Simulation summary

At the PET-OMat-S (machine-learned potential) level, Ti4CoZn3 (#123) shows an average volume per atom of 15.0 A^3/atom.

According to DFT (r2SCAN), AlSc2CSn (#123) has an average volume per atom of 17.1 A^3/atom.

According to SevenNet-l3i5 (machine-learned potential), MgSc2HfO6 (#148) has an average volume per atom of 12.3 A^3/atom.

At the DFT-PBEsol level, AgNiF4 (#14) (spins parallel) shows an average volume per atom of 11.9 A^3/atom.

At the SevenNet-l3i5 (machine-learned potential) level, Sc3AlO6 (#146) shows an average volume per atom of 11.1 A^3/atom.

According to SG4, Ti10Zn8AlGa (#139) has an average volume per atom of 15.0 A^3/atom.

According to DFT-PBEsol, SnSi4O9 (#5) (at 3 GPa) has an average volume per atom of 10.9 A^3/atom.

At the PET-MAD-S 1.6 (machine-learned potential) level, V2AlC MAX phase (P63/mmc) shows an average volume per atom of 11.8 A^3/atom.

At the SevenNet-l3i5 (machine-learned potential) level, Sc7BiO4Te8 (#107) shows an average volume per atom of 24.3 A^3/atom.

According to PET-OMat-S (machine-learned potential), W2Ru5Pt (#38) has an average volume per atom of 14.5 A^3/atom.

At the DFT-PBEsol level, CoGe2 (cobalt digermanide) (#136) shows an average volume per atom of 16.3 A^3/atom.

At the DFT (r2SCAN) level, Sc3YN2 (P63/mmc) (+2.4% biaxial strain in the (0001) plane) shows an average volume per atom of 17.6 A^3/atom.

At the PET-OMat-S (machine-learned potential) level, Sc2MnPt9 (#139) (I4/mmm order with 67% unlike pairs) (remark: not the ground state) shows an average volume per atom of 15.7 A^3/atom.

At the CHGNet 0.3.0 (machine-learned potential) level, MnPtRh2 (#123) (at 2.5 GPa) shows an average volume per atom of 14.2 A^3/atom.

At the GAM level, SnGe4Se5 (#12) (-1% uniaxial strain along [100]) shows an average volume per atom of 26.4 A^3/atom.

According to r2SCAN+D3(BJ), CdSnO2 (Pmm2) has an average volume per atom of 16.7 A^3/atom.

According to DFT (r2SCAN), La2Ir4GeSi3 (#115) (-2.4% biaxial strain in the (001) plane) has an average volume per atom of 17.4 A^3/atom.

At the PET-MAD-S 1.6 (machine-learned potential) level, Ag12In3Au (#42) shows an average volume per atom of 18.1 A^3/atom.

According to HSE03, TiZnIn2 (#123) has an average volume per atom of 18.7 A^3/atom.

According to rev-vdW-DF2, Sn2S3Se (P-1) has an average volume per atom of 24.4 A^3/atom.

According to PET-OMat-S (machine-learned potential), Pt3Ni2CuAl6 (Cmmm) has an average volume per atom of 13.7 A^3/atom.

At the MACE-MPA-0 (machine-learned potential) level, Ni5Co2Sn (#139) shows an average volume per atom of 12.0 A^3/atom.

At the SevenNet-l3i5 (machine-learned potential) level, YLu3Cu4C4 (Amm2) shows an average volume per atom of 15.5 A^3/atom.

According to DFT-PBEsol, Ti4NbW3Cu4 (Fmm2) has an average volume per atom of 14.5 A^3/atom.